Calculated properties

ordered Ga0.75Al0.25P [P-43m], H in an interstitial position (H_i), chemically ordered alloy
functional: HSE06
remark: a lower state may be missing
max. stable charge state q: 1 e
lowest value of q among the stable charge states: -1 e

ordered Ga0.25Al0.75P [P-43m], Nb substitutional on Al (NbAl), chemically ordered alloy
functional: HSE06
remark: a charge may not be stable
max. stable charge state q: 2 e